First-principles data

formula; space group; theory; formation enthalpy [eV per atom]
P4 Th1 Y3; No. 65; DFT (r2SCAN); -1.85